{"formula": "gas-phase reaction NbBr3 → NbBr2 + Br", "xc": "a collision-limit estimate on ωB97M-V//PBE0-D3(BJ)", "remark": "not checked against measurements", "log10 of the upper-bound first-order rate constant (s⁻¹) in the high-pressure limit at 200 °C": -22.1, "log10 of the upper-bound first-order rate constant (s⁻¹) in the high-pressure limit at 300 °C": -15.4, "log10 of the upper-bound first-order rate constant (s⁻¹) in the high-pressure limit at 400 °C": -10.7}